## ScInAl2N4 [R3m], C substituting for N (next to 3 Al and 3 In), 1 in 16
LDA results
remark: doubtful: the moment doesn't fit the electron count, so bands are partly filled on this k-mesh
net spin moment of the cell: 0.705 μB
largest spin moment on one atom: 0.295 μB

## HfSi3O8 [C2/m, monoclinic], N_{O} defect (site 1 of 3), 12.5% N-doped
vdW-DF results
net spin moment of the cell: 1 μB
largest spin moment on one atom: 0.846 μB

## NaCl-type SrO, P_{O} defect, site fraction 1/16
WC results
net spin moment of the cell: 1 μB
largest spin moment on one atom: 0.490 μB

## InGaMgO4 [R3m], N substituting for O (next to 3 In and 1 Mg), 25% N
mBJ results
net spin moment of the cell: 1 μB
largest spin moment on one atom: 0.786 μB

## CuSbS2 [Pnma, orthorhombic], P_{S} defect (3-fold site), site fraction 1/16
PBEsol results
remark: doubtful: the moment doesn't fit the electron count, so bands are partly filled on this k-mesh
net spin moment of the cell: 0.531 μB
largest spin moment on one atom: 0.049 μB

## CuPt-type InAlP2, Ge_{In} defect, site fraction 1/7
AM05 results
remark: doubtful
net spin moment of the cell: 0.405 μB
largest spin moment on one atom: 0.055 μB

## alpha-cristobalite SiO2 [P41212], Ga substituting for Si, 1 in 8
WC results
net spin moment of the cell: 1 μB
largest spin moment on one atom: 0.150 μB

## MgNiO2 [R-3m, rhombohedral], neutral V_{O} defect, cell size N_atoms = 28
r2SCAN results
net spin moment of the cell: 12 μB
largest spin moment on one atom: 1.642 μB